r2SCAN+rVV10 gives a free-standing (001) film of 5 cation layers cut from non-polar orthorhombic (Pbcn) HfO2 (indexed on a 4.9 × 5.7 × 5.2 Å cell, bare) (remark: this method missed its lab check) a change from the bulk in the spacing between cation layers 1 and 2 (counted from the surface, mean of both faces) of -1.3 % and a change from the bulk in the spacing between cation layers 2 and 3 (counted from the surface, mean of both faces) of 0.5 %.
PBE0-D3(BJ)//ωB97X-D3(BJ) predicts that the reaction SiHCl(g) + e⁻ → SiH(g) + Cl⁻(g) (remark: not checked against measurements) has a thermochemical threshold energy at 0 K of 0.87 eV.